First-principles data

According to MN12-L, hexagonal HfB₂ has an electronic density of states near the Fermi level (within about 0.4 eV) of 0.091 states/eV per atom. According to vdW-DF-cx, rock salt ZrC has an electronic density of states near the Fermi level (within about 0.4 eV) of 0.158 states/eV per atom. At the r2SCAN level, CrBiScCuO₆ (No. 8) shows an electronic density of states near the Fermi level (within about 0.4 eV) of 0.193 states/eV per atom, a spin polarization around the Fermi energy of 96.41 %, a frequency of the highest optical mode at Γ in the computed cell of 645.7 1/cm and a maximum spin magnetic moment on a single atom of 1.952 Bohr magnetons. At the r2SCAN+rVV10 level, PtNiRh₁₀ (No. 139) shows an electronic density of states near the Fermi level (within about 0.4 eV) of 1.292 states/eV per atom, a spin polarization around the Fermi energy of -2.99 %, a maximum spin magnetic moment on a single atom of 0.975 Bohr magnetons and an enthalpy of mixing ΔH_mix from the P4/mmm end members Rh₅Pt and Rh₅Ni of -11.38 meV atom⁻¹. According to HSE12s, Sn₂GaPtSr (No. 42) has an electronic density of states near the Fermi level (within about 0.4 eV) of 0.296 states/eV per atom. At the vdW-DF-cx level, Cd5Sn3Se8 (R-3m) shows an electronic density of states near the Fermi level (within about 0.4 eV) of 0.153 states/eV per atom. At the LDA+SOC level, GeP2 (Pa-3) (at 8 GPa) shows an electronic density of states near the Fermi level (within about 0.4 eV) of 0.221 states/eV per atom. According to rev-vdW-DF2, Sn₆AuNi₅ (No. 148) has an electronic density of states near the Fermi level (within about 0.4 eV) of 0.501 states/eV per atom. At the BEEF-vdW level, IrGe (No. 62) shows an electronic density of states near the Fermi level (within about 0.4 eV) of 0.527 states/eV per atom. At the LDA level, CuAu (No. 51) shows an electronic density of states near the Fermi level (within about 0.4 eV) of 0.319 states/eV per atom. According to LDA, ordered PtS₀.₅Se₁.₅ (No. 164) (remark: doubtful: it relaxed to a cell whose proportions differ from the given one's by over 8%) has an electronic density of states near the Fermi level (within about 0.4 eV) of 0.269 states/eV per atom. At the HSE06 level, ordered Sc₃Al₀.₅Ga₀.₅Si₂ (No. 12) (-1.6% (001) biaxial strain) shows an electronic density of states near the Fermi level (within about 0.4 eV) of 0.394 states/eV per atom, an E_strain of 8.058 meV atom⁻¹ and a mean in-plane stress (negative in compression) of -4.503 GPa. According to HSE06+D3(BJ), ordered Ta₁.₅Nb₀.₅CSe₂ (No. 8) has an electronic density of states near the Fermi level (within about 0.4 eV) of 0.164 states/eV per atom and an enthalpy of mixing ΔH_mix from the R-3m end members Nb₂CSe₂ and Ta₂CSe₂ of -2.718 meV atom⁻¹. At the r2SCAN+SOC level, WGe5C6 (C222) (at 12 GPa) shows an electronic density of states near the Fermi level (within about 0.4 eV) of 0.307 states/eV per atom. At the r2SCAN level, Ir₆ZrHf₂Sc₃ (No. 12) shows an electronic density of states near the Fermi level (within about 0.4 eV) of 0.495 states/eV per atom, a frequency of the highest optical mode at Γ in the computed cell of 272.6 1/cm and an enthalpy of mixing ΔH_mix from the Cmmm end members ScHfIr₂ and ScZrIr₂ of 0.272 meV atom⁻¹. According to r2SCAN, Pt₂Pd₄Ge₃ (No. 38) has an electronic density of states near the Fermi level (within about 0.4 eV) of 0.225 states/eV per atom and a frequency of the highest optical mode at Γ in the computed cell of 243.6 1/cm.